According to HSE06 on r²SCAN+rVV10 geometries, the 180° domain wall on (21-30) in wurtzite GaN (an IDB* with a kink every 2½ cells, whose step moves those kinks, at +1% biaxial strain across the polar axis) (remark: not checked against measurements) has a DW energy of 333.5 mJ/m² and an energy barrier for domain-wall motion by one step, per unit area of 193.4 mJ/m².

According to PBE0-D3(BJ)//ωB97X-D3(BJ), the gas-phase ion-pair formation e⁻ + SiCl2(NCMe) → SiCl2⁻ + MeCN⁺ + e⁻ (NCMe: acetonitrile) (remark: not checked against measurements) has a thermochemical threshold at 0 K of 11.00 eV.

At the r²SCAN+rVV10 level, a slab model of the orthorhombic Pca21 HfO₂ (001) surface (free-standing, 8 cation layers) (polar axis c, in-plane lattice relaxed, with areas as cut, bare, faces named by its polarization as cut) (remark: not checked against measurements) shows an energy of the parent bulk crystal relative to the bulk monoclinic (P21/c) phase of 44.8 meV per cation.

According to r²SCAN+rVV10, interstitial N in zinc-blende InP [F-43m] has a minimum N–P interatomic distance in charge state 0 of 1.62 Å.

At the detailed balance with unit sticking on r²SCAN+rVV10//rev-vdW-DF2 level, CpH on the Si/Ti-terminated Ti₅Si₃(0001) surface (remark: the same calculation in rev-vdW-DF2 missed its lab check on binding energies; run without spin, with rev-vdW-DF2's change with spin added; the program warned about an electronic state) shows a log10(k_des/s⁻¹) at 200 °C of -7.2, a log10(k_des/s⁻¹) at 300 °C of -2.8 and a log10(k_des/s⁻¹) at 400 °C of 0.2.

At the DFT-r2SCAN level, an O atom (neighbours Ga at 1.81 Å (which has 4 O), In at 2.13 Å (5 O), In at 2.13 Å (6 O); 2.44 Å from the defect) at interstitial H (charge 0; as H on metal; nearest metals Ga at 2.2 Å, In at 2.8 Å, Ga at 2.8 Å, Ga at 3.0 Å and Ga at 3.1 Å) in amorphous In-Ga oxide (In:Ga = 1:5) (remark: a learned potential made the glass; the structure isn't a minimum in HSE06; this form is never the stable one in HSE06) shows an isotropic ¹⁷O hyperfine constant a_iso of -27.7 MHz, a ¹⁷O hyperfine tensor eigenvalue closest to zero of -12.5 MHz, a ¹⁷O hyperfine coupling Ayy (intermediate-magnitude principal value) of -12.9 MHz and a largest-magnitude ¹⁷O A-tensor principal component of -57.9 MHz.

According to LC-ωPBE-D3(BJ)/SMD//B3LYP-D4, the aqueous reaction H2O + H8O7Si5 (SMILES O[Si]12O[SiH2]O[SiH](O[SiH2]O1)O[SiH2]O2) → H10O8Si5 (SMILES O[SiH2]O[SiH]1O[SiH2]O[Si](O)(O)O[SiH2]O1) (undissociated molecules at 1 mol/L in pure water, no explicit solvent) (remark: checked against only a few measurements) has a Gibbs free energy change for the reaction at 25 °C of 19.3 kJ/mol.

At the scalar-relativistic MP2 level, the isolated neutral Mn–Pd diatomic system (lowest electronic state found, relative to the separate atoms) (remark: not checked against measurements) shows a potential energy of interaction with the atoms 0.7 Å apart of 552.5 eV, a potential energy of interaction with the atoms 0.8 Å apart of 316.3 eV, a potential energy of interaction with the atoms 0.9 Å apart of 188.7 eV, a potential energy of interaction with the atoms 1 Å apart of 114.9 eV, a potential energy of interaction with the atoms 1.1 Å apart of 70.04 eV and a potential energy of interaction with the atoms 1.2 Å apart of 42.56 eV.

According to PBEsol on rescaled r²SCAN geometries, F trapped at a vacancy in Al [Fm-3m] (remark: not checked against measurements) has a log₁₀ cv for 50% F trapping at 100 °C (cv in vacancies per host atom) of -13.2, a log₁₀ cv for 50% F trapping at 400 °C (cv in vacancies per host atom) of -7.5 and a log₁₀ cv for 50% F trapping at 800 °C (cv in vacancies per host atom) of -4.8.

According to optB86b-vdW, a 4-layer stack of MoSe2 in AbA CaC AcA CaC stacking (sites lettered from the bottom, anions in capitals) (remark: not checked against measurements) has a ⟨φ⟩_2 − ⟨φ⟩_1 (layer averages of the electrostatic potential at the atoms, numbered from the lowest layer) of 58.6 mV, a ⟨φ⟩_3 − ⟨φ⟩_2 (layer averages of the electrostatic potential at the atoms, numbered from the lowest layer) of 0.6 mV and a ⟨φ⟩_4 − ⟨φ⟩_3 (layer averages of the electrostatic potential at the atoms, numbered from the lowest layer) of -8.8 mV.

At the HSE06 on r²SCAN geometries level, an O atom (bonded to 1 In, 1 Ga and 1 Zn; 2.82 Å from the defect) at an O vacancy (charge 0; the missing O was bonded to 2 In and 1 Ga; nearest metals In at 1.4 Å, Ga at 1.7 Å, In at 2.2 Å, Ga at 3.7 Å and Ga at 3.7 Å) in InGaZnO₄ (amorphous) (remark: such values missed their lab check; a learned potential made the glass) shows a ¹⁷O C_Q of 5.49 MHz.

According to DFT-r2SCAN, the 102 O atoms in amorphous Ga-Zn oxide (Ga:Zn = 5:1) (defect-free, quenched sample 1) (remark: not checked against measurements; a learned potential made the glass) has an initial-state contribution to the oxygen 1s binding-energy shift, averaged over the 22 sites bonded to 2 gallium and 1 zinc atoms and referenced to the average of all oxygen sites of -0.14 eV, an initial-state contribution to the oxygen 1s binding-energy shift, averaged over the 5 sites bonded to 2 gallium and 2 zinc atoms and referenced to the average of all oxygen sites of 0.14 eV, an initial-state ΔBE(O 1s), avg. of the 55 atoms bonded to 3 Ga vs. avg. of all O of 0.04 eV, an initial-state contribution to the oxygen 1s binding-energy shift, averaged over the 9 sites bonded to 3 gallium and 1 zinc atoms and referenced to the average of all oxygen sites of 0.41 eV, an initial-state ΔBE(O 1s), avg. of the 4 atoms bonded to 4 Ga vs. avg. of all O of 0.15 eV and an initial-state contribution to the oxygen 1s binding-energy shift, averaged over the 3 sites bonded to 1 gallium and 2 zinc atoms and referenced to the average of all oxygen sites of -0.63 eV.

According to r²SCAN+rVV10, m-HfO₂ (P21/c) with 12.5 cat.% Si clustered on adjacent cation sites (stress-free, Hf28Si4O64 cell) (remark: not checked against measurements; the monoclinic phase is strongly distorted) has a direction-averaged optical permittivity of 4.45.

At the r²SCAN+SOC level, alpha-Si₂Sr (r2SCAN structure) (remark: its Fermi surface is small, so slight doping could change this greatly; it has a gap, or nearly one, in some functional, so may be no metal) shows a vF (Fermi-surface average) of 2.73 ×10⁵ m/s.

At the DFT-r2SCAN level, the asymmetric 73° grain boundary (1 0 -1)/(2 -1 -9) in D023 Al3Zr shows an excess volume per unit area of 0.30 Å, a smallest distance between two Al atoms of 2.53 Å, a shortest Al-Zr contact of 2.69 Å and a smallest distance between two Zr atoms of 3.28 Å.

At the HSE06 on r²SCAN+rVV10 geometries level, Si-doped m-Hf₀.₅Zr₀.₅O₂ (P21/c), 6.25 cat% Si (clamped to the polar phase's (111) plane at -1% biaxial strain, in its own lowest orientation, one quasi-random Hf15Zr15Si2O64 cell) (remark: not checked against measurements; the monoclinic phase is strongly distorted) shows an offset of the highest occupied level from that of the polar Pca2_1 film, aligned at the anions of -0.06 eV and an E_CBM − E_CBM(polar Pca21 film), aligned at the anions of -0.02 eV.

At the transition-state theory on optB88-vdW//r²SCAN+rVV10 level, methylsilane adsorbed on amorphous SiO₂ with 4.1×10¹⁴ OH/cm² (1.45 nm² cell) (remark: not checked against measurements; one patch of a glass that a learned potential made; the slab has a lower form) shows a kB T² d ln k_des/dT for molecular desorption at 250 °C of 0.54 eV, a log10 of the rate coefficient for molecular desorption in s⁻¹ at 150 °C of 8.5, a log10 of the rate coefficient for molecular desorption in s⁻¹ at 250 °C of 9.8, a log10 of the rate coefficient for molecular desorption in s⁻¹ at 350 °C of 10.6 and a log10 of the rate coefficient for molecular desorption in s⁻¹ at 450 °C of 11.2.

At the HSE06 on r²SCAN geometries level, heavily cadmium-doped InP (F-43m, 1.2×10²¹ dopant atoms/cm³ on 6.25% of the indium sites) (periodic array of neutral dopants, at the undoped r2SCAN+rVV10 lattice, no spin-orbit coupling) (remark: this method missed its lab check) shows a rigid-band blue shift of the absorption edge of the undoped host at the same hole density of 0.536 eV, a m_opt (pristine host, rigid-band model, equal hole density) of 0.522 m_e and a bare plasma energy for the same number of holes in the rigid bands of the undoped host of 1.80 eV.

According to DFT-r2SCAN, the (V(Ga)–V(As)) defect complex in AsGa (charge 0, atom: As with 3 Ga at 2.41 to 2.44 Å, 2.2 Å from the defect) has a net Bader charge on As in the ground state of -0.52 e and a defect-induced change in the Bader charge on arsenic of 0.15 e.

At the ωB97M-V//ωB97X-D3(BJ) level, the dissociative attachment process e + CClBr₃ → Br + CClBr₂⁻ in the gas phase (remark: not checked against measurements) shows a thermochemical threshold at 0 K of 0.01 eV.

According to r²SCAN + one-dimensional multiphonon theory with HSE06 coupling, Y(Si) in Si (net spin 1 μB at charge 0 and 0 μB at charge -1) (remark: from an extrapolated curve; other routes probably dominate; such values missed their lab check badly, and real capture can be far faster) has a direct multiphonon hole capture cross-section at 300 K, charge state -1 of 2.2e-16 cm².

At the HISS level, an interstitial O₂ molecule in amorphous In-Ga-Zn oxide (In:Ga:Zn = 4:1:1) (at a site beside a void where it rests at charge 0 as a triplet O2 molecule, with O bonded to no metal, and O bonded to In at 2.48 Å, Fermi level at the conduction band minimum, against O2 gas) (remark: a learned potential made the glass; not checked against measurements, and a related check on crystals missed; without dispersion; one site in one model; includes a lasting rearrangement of the glass) shows a ΔEf (charge -1) of 0.37 eV and a ΔEf (charge -2) of -0.37 eV.

According to PBE0-D3(BJ)//ωB97X-D3(BJ), the dissociative attachment process e + TeBr₂ → Br + TeBr⁻ in the gas phase (remark: not checked against measurements) has a thermochemical threshold at 0 K of -0.18 eV.

At the DFT-r2SCAN level, Cl on Al's site in Al3Nb [I4/mmm] (the 4d Al site, D022 structure) shows a defect relaxation volume (256-site supercell) of 6.8 Å3, a nearest defect atom–Nb distance of 2.53 Å, a Cl defect-atom offset from the site center, Δr of 0.48 Å and a Bader charge of the Cl defect atom of -0.97 e.